Computed values

We ran r²SCAN on Sn-on-Ga substitutional defect near the amorphous HfO2/amorphous InGaZnO4 heterointerface (within non-crystalline InGaZnO4, 1.2 Å from interface no. 1) (remark: one site in one model; shallow levels aren't counted; includes a wider rearrangement of the stack) and found that its thermodynamically stable charge state for all Fermi levels in the gap of amorphous InGaZnO4 is 1 e.
We ran TASK on oxygen vacancy near the a-SiO2/a-InGaZnO4 interface (within non-crystalline SiO2, 1.5 Å from interface no. 2) (remark: one site in one model; shallow levels aren't counted; includes a wider rearrangement of the stack) and found that its thermodynamically stable charge state for all Fermi levels in the gap of amorphous InGaZnO4 is 2 e.